DFT results

ScHf₂Ru₄Al (R-3m) was studied in r2SCAN, where its interband ε2 (0.5 eV) equals 75, its interband ε2 (0.75 eV) equals 45, its interband ε2 (1 eV) equals 27, its interband ε2 (1.25 eV) equals 17, its interband ε2 (1.5 eV) equals 11 and its interband ε2 (2 eV) equals 12.

Nb₂RuB₂ (P4/mnc) was studied in r2SCAN, where its interband ε2 (0.5 eV) equals 82, its interband ε2 (0.75 eV) equals 55, its interband ε2 (1 eV) equals 40, its interband ε2 (1.25 eV) equals 33, its interband ε2 (1.5 eV) equals 27 and its interband ε2 (2 eV) equals 22.

Ba₂PdPt₄As₃ (P-4m2) was studied in r2SCAN, where its interband ε2 (0.5 eV) equals 42, its interband ε2 (0.75 eV) equals 25, its interband ε2 (1 eV) equals 19, its interband ε2 (1.25 eV) equals 15, its interband ε2 (1.5 eV) equals 19 and its interband ε2 (2 eV) equals 11.

Within r2SCAN, Ni5Ir3 (P4/mmm) is found to have an interband ε2 (0.5 eV) of 137, an interband ε2 (0.75 eV) of 84, an interband ε2 (1 eV) of 63, an interband ε2 (1.25 eV) of 59, an interband ε2 (1.5 eV) of 43 and an interband ε2 (2 eV) of 28.

ScZrS₂ (R3m) was studied in r2SCAN, where its interband ε2 (0.5 eV) equals 24, its interband ε2 (0.75 eV) equals 39, its interband ε2 (1 eV) equals 31, its interband ε2 (1.25 eV) equals 26, its interband ε2 (1.5 eV) equals 24 and its interband ε2 (2 eV) equals 13.

CaMgRh₂Ge₂ (P4mm) was studied in r2SCAN, where its interband ε2 (0.5 eV) equals 25, its interband ε2 (0.75 eV) equals 25, its interband ε2 (1 eV) equals 25, its interband ε2 (1.25 eV) equals 21, its interband ε2 (1.5 eV) equals 18 and its interband ε2 (2 eV) equals 15.

NiCuP (F-43m) was studied in r2SCAN, where its interband ε2 (3 eV) equals 8.8 and its interband ε2 (5 eV) equals 6.1.

Within r2SCAN, Cu7ZnAl4 (P-1) is found to have an interband ε2 (3 eV) of 15 and an interband ε2 (5 eV) of 6.9.

Within r2SCAN, MgRuZn₆ (C2/m) is found to have an interband ε2 (3 eV) of 24 and an interband ε2 (5 eV) of 7.0.

Sc3RhPd2 (P4/mmm) was studied in r2SCAN, where its interband ε2 (3 eV) equals 4.8 and its interband ε2 (5 eV) equals 13.

Within r2SCAN, Mg₄Zn₃ (P6/mmm) is found to have an interband ε2 (0.5 eV) of 116, an interband ε2 (0.75 eV) of 98, an interband ε2 (1 eV) of 71, an interband ε2 (1.25 eV) of 49, an interband ε2 (1.5 eV) of 42 and an interband ε2 (2 eV) of 21.

Within r2SCAN, ScRu6As4 (P-6m2) is found to have an interband ε2 (3 eV) of 15 and an interband ε2 (5 eV) of 10.

Within r2SCAN, Mg3Pd12Bi (P4/mmm) is found to have an interband ε2 (0.5 eV) of 96, an interband ε2 (0.75 eV) of 62, an interband ε2 (1 eV) of 40, an interband ε2 (1.25 eV) of 33, an interband ε2 (1.5 eV) of 28 and an interband ε2 (2 eV) of 23.

Within r2SCAN+rVV10, BiGaSe (P3m1) is found to have an interband ε2 (3 eV) of 5.4 and an interband ε2 (5 eV) of 11.

Rh₆Pt (C2/m) was studied in r2SCAN, where its interband ε2 (0.5 eV) equals 109, its interband ε2 (0.75 eV) equals 69, its interband ε2 (1 eV) equals 59, its interband ε2 (1.25 eV) equals 51, its interband ε2 (1.5 eV) equals 44 and its interband ε2 (2 eV) equals 28.

Hf₄Ni₂SbP (Pm) was studied in r2SCAN, where its interband ε2 (3 eV) equals 13 and its interband ε2 (5 eV) equals 11.

TaV2Pt (P42/mmc) was studied in r2SCAN, where its interband ε2 (0.5 eV) equals 110, its interband ε2 (0.75 eV) equals 72, its interband ε2 (1 eV) equals 52, its interband ε2 (1.25 eV) equals 49, its interband ε2 (1.5 eV) equals 44 and its interband ε2 (2 eV) equals 33.

Within r2SCAN, V₄W₅Mo₂ (C2/m) is found to have an interband ε2 (3 eV) of 21 and an interband ε2 (5 eV) of 20.

CrRh₂ (I4/mmm) was studied in r2SCAN, where its interband ε2 (0.5 eV) equals 139, its interband ε2 (0.75 eV) equals 89, its interband ε2 (1 eV) equals 70, its interband ε2 (1.25 eV) equals 62, its interband ε2 (1.5 eV) equals 47 and its interband ε2 (2 eV) equals 37.

Within r2SCAN+rVV10, La₄AuTe₂Se (P2/m) is found to have an interband ε2 (3 eV) of 4.7 and an interband ε2 (5 eV) of 7.5.

La₂C₂Te (C2/c) was studied in r2SCAN, where its interband ε2 (3 eV) equals 3.8 and its interband ε2 (5 eV) equals 7.0.

Within r2SCAN, Y₂Cu₃Zn₄ (Fmmm) is found to have an interband ε2 (0.5 eV) of 93, an interband ε2 (0.75 eV) of 55, an interband ε2 (1 eV) of 55, an interband ε2 (1.25 eV) of 36, an interband ε2 (1.5 eV) of 35 and an interband ε2 (2 eV) of 22.

Within r2SCAN+rVV10, NiPdSe₄ (P2/m) is found to have an interband ε2 (0.5 eV) of 53, an interband ε2 (0.75 eV) of 44, an interband ε2 (1 eV) of 40, an interband ε2 (1.25 eV) of 37, an interband ε2 (1.5 eV) of 31 and an interband ε2 (2 eV) of 27.

Hf₂Rh₅Sb (Pbam) was studied in r2SCAN, where its interband ε2 (3 eV) equals 20 and its interband ε2 (5 eV) equals 12.